Computed values

According to r2SCAN, B trapped at a vacancy of V in V2AlC [P63/mmc] (remark: not checked against measurements) has a log10 of the vacancy-to-host-atom ratio at which half of the boron is trapped at 100 °C of -24.7, a log10 of the vacancy-to-host-atom ratio at which half of the boron is trapped at 400 °C of -13.6 and a log10 of the vacancy-to-host-atom ratio at which half of the boron is trapped at 800 °C of -8.5.